Computed values

HfTe (space group P-6m2), element: Te by PBEsol, harmonic → single-axis r.m.s. vibration amplitude of tellurium at 298 K calculated with the PBEsol functional 0.065 Å